crystal	space group	system	theory	remark	result
α-Al2O3	-	molybdenum substitutional on aluminum, net magnetization 2 μB (q = -1), 1 μB (q = -2)	DFT (r2SCAN)	from an extrapolated curve; such barriers missed their lab check, and real ones can be far lower	electron capture barrier from Marcus theory (initial charge state -1) 0.24 eV
monoclinic ZrO2	P2_1/c, No. 14	complex formed by a magnesium substitutional on zirconium and an yttrium substitutional on zirconium, charge 0, spin 1/2, about C1 symmetry, nucleus: Zr with 7 O at 2.11 to 2.28 Å, 3.12 Å from the atom with the most spin	PBEsol on HSE06 geometries	the isotropic part is numerically unsure by about 3 MHz; the isotropic part lacks core polarization	isotropic component of the ⁹¹Zr hyperfine tensor 3.75 MHz
α-quartz SiO2	P3_221, No. 154	complex formed by a carbon substitutional on silicon and a gallium substitutional on silicon, energetically preferred configuration in each charge state	hybrid DFT (HSE06)	its two charges lie on unlike sites or axes; not checked against measurements	(0/1-) acceptor level above the valence band 2.25 eV; pressure coefficient of ε(0/-1) − EV -129 meV/GPa; pressure coefficient of the (0/-1) transition level relative to the conduction band, as depth below the CBM 234 meV/GPa
Hf(NEtMe)4 adsorbed on GaN(0001), with OH on three in four of the top Ga atoms and H2O on the rest	-	coverage 0.95 per nm², intact	r²SCAN+rVV10	the slab has an unscreened polarization field; the surface is metastable, as it has a lower form	Bader charge on the adsorbate (net, positive for electron loss) 0.12 e; adsorption-induced vacuum level shift -0.13 eV